YBi15O24 (yttrium bismuth oxide) (space group Pm, monoclinic), (001) facet by r2SCAN+rVV10 → specific surface energy 0.61 J m⁻²
intermetallic W3Cr5 (011) (space group Amm2, orthorhombic) by r2SCAN meta-GGA → specific surface energy 2.88 J m⁻²
ThNi5 (space group P6/mmm), (10-10) surface by r2SCAN meta-GGA → specific surface energy 2.10 J m⁻²
Sr2V5O9 (strontium vanadium oxide) (space group P4/mmm, tetragonal), (100) facet by r2SCAN meta-GGA → specific surface energy 1.33 J m⁻²
WPd7 (space group I4/mmm), (112) surface by DFT (PBEsol) → specific surface energy 2.07 J m⁻²
ScSi3 (scandium silicide) (space group Cmcm, orthorhombic), (131) facet by r2SCAN meta-GGA → specific surface energy 1.18 J m⁻²
intermetallic Pd2AgAu (10-17) (space group R3m, rhombohedral) by RPBE → specific surface energy 0.86 J m⁻²
BaCaO2 (barium calcium oxide) (space group Pnma, orthorhombic), (103) facet by r2SCAN meta-GGA → specific surface energy 0.86 J m⁻²
Sc3SbS (111) (space group Pnma, orthorhombic) by r2SCAN+rVV10 → specific surface energy 1.29 J m⁻²
intermetallic MnCoAl5 (001) (space group Cmcm, orthorhombic) by r2SCAN meta-GGA → specific surface energy 1.60 J m⁻²
ScWB4 (space group Immm), (102) surface by r2SCAN meta-GGA → specific surface energy 2.27 J m⁻²
intermetallic LiNi3Ga4 (110) (space group Im-3m, cubic), without spin polarization by r2SCAN meta-GGA → specific surface energy 0.90 J m⁻²
intermetallic PdBi (10-10) (space group P63/mmc, hexagonal) by r2SCAN+rVV10 → specific surface energy 0.94 J m⁻²
HfZrC (hafnium zirconium carbide) (space group Imma, orthorhombic), (110) facet by r2SCAN meta-GGA → specific surface energy 1.93 J m⁻²
KSbSe2 (space group P-1), (010) surface by r2SCAN+rVV10 → specific surface energy 0.21 J m⁻²
CeAgZnAs2 (cerium silver zinc arsenide) (space group P3m1, trigonal), (10-12) facet by r2SCAN+rVV10 → specific surface energy 0.77 J m⁻²
intermetallic FeCo5Ga4 (110) (space group P4/mmm, tetragonal) by r2SCAN meta-GGA → specific surface energy 1.76 J m⁻²
tungsten(II) chloride (WCl2) (space group Cmce, orthorhombic), (100) facet by r2SCAN meta-GGA → specific surface energy 0.04 J m⁻²
Pt5GaP (space group P4/mmm), (113) surface by r2SCAN meta-GGA → specific surface energy 1.47 J m⁻²
intermetallic Pt2Cd (331) (space group Fd-3m, cubic) by r2SCAN+rVV10 → specific surface energy 1.54 J m⁻²
intermetallic PdPt6Cu (110) (space group Fm-3m, cubic) by r2SCAN meta-GGA → specific surface energy 1.94 J m⁻²
NbNiGe (niobium nickel germanide) (space group Pnma, orthorhombic), (112) facet, without spin polarization by r2SCAN meta-GGA → specific surface energy 2.05 J m⁻²
Ti4VN4 (titanium vanadium nitride) (space group I4/m, tetragonal), (001) facet by r2SCAN meta-GGA → specific surface energy 1.66 J m⁻²
Al8Cd8Sb7PTe8 (13-4) (space group P1, triclinic) by r2SCAN meta-GGA → specific surface energy 0.42 J m⁻²